DFT results

transition-state theory on r2SCAN+rVV10 (no better than guessing on published processes) run on bare TiN(100) versus amorphous SiO2 with 4.1 OH per nm², initial uptake of WF6 after the inhibitor butanethiol (100 Pa; a layer with a one-molecule gap in each cell wherever it stays), gas-phase precursor at a pressure of 10 Pa (remark: this method missed its lab check on sticking probabilities; first steps on ideal surfaces, not a film's selectivity; one patch of a glass that a learned potential made; the limits are for a further step that takes 1 s or no time; the slab has a lower form; this approach missed its lab check on selectivity; uptake on TiN(100) is rough) finished: lower limit of log10 of the uptake rate on TiN(100) over that on SiO2 at 400 °C = 1.2, lower limit of log10 of the uptake rate on TiN(100) over that on SiO2 at 550 °C = -1.4, upper bound on log10(r_TiN(100)/r_SiO2) at 400 °C = 3.6, upper bound on log10(r_TiN(100)/r_SiO2) at 550 °C = 3.3